Computed values

lead carbodiimide (space group No. 62), two-dimensional crystal, 1 layer | HSE06 | theoretical band gap: 3.04 eV
NaAlSe₂ (space group No. 122) | HSE06 | theoretical band gap: 3.72 eV
SrCrNiP2 (space group I-4m2), (100) surface, 3.8 Å film | PBEsol+DMFT | theoretical band gap: 0.00 eV
Tl₂ZnSiTe₄ (space group No. 121) | HSE06 | theoretical band gap: 1.00 eV
Hf₂TaSe₄Te₂ (space group No. 12) | HSE06+D3(BJ) | theoretical band gap: 0.00 eV
ErAu₄ (110) surface (space group No. 87), 9.4 Å film | GGA-PBEsol | theoretical band gap: 0.00 eV
TiPtAuCu (100) surface (space group No. 119), 9.7 Å film | r²SCAN | theoretical band gap: 0.00 eV
YNiCuZn (11-20) surface (space group No. 160), 4.1 Å film | HSE06 | theoretical band gap: 0.00 eV